First-principles data

bixbyite In2O3 (space group Ia-3), Cu on In's site, S6-symmetric In site, charge +2, no free-carrier scattering, 1e20 defects/cm³ by PBEsol (partly with r2SCAN force constants) + T-matrix and Boltzmann transport (remark: the same calculation in r2SCAN missed its lab check on dopants that give free carriers; the defect's scattering is probably a little low; sensitive to a small gap between the defect's levels) → relative lowering of the 300 K lattice thermal conductivity 9.9 %, thermal resistivity increment ΔW (300 K) 8.6 m K/kW
3C-GaP, silicon on the gallium site, charge +1, atom: Ga with 4 P at 2.35 to 2.40 Å, 3.9 Å from the defect by HSE06 ΔSCF on r2SCAN geometries (remark: such values missed their lab check, which had only other elements) → Ga 2p core-level shift relative to the perfect crystal 0.35 eV
AlIr (space group Pm-3m, #221), freestanding 0.98-nm-diameter nanowire oriented along the [110] direction, Al12Ir12 per period, 24 atoms in total by r2SCAN → average relaxation-induced bond strain with respect to the ideal as-cut geometry -1.4 %, maximum wire width measured from nucleus to nucleus 8.9 Å
H interstitial in amorphous In-Ga-O (In:Ga = 3:1), mean of the samples by HSE06 (relaxed in HSE06) (remark: a learned potential made the glass; not checked against measurements; the RPA puts such levels lower in energy) → charge transition level ε(+1/-1) below the CBM using the lowest-energy site of each charge state (-1 state restricted to the hydride) -1.15 eV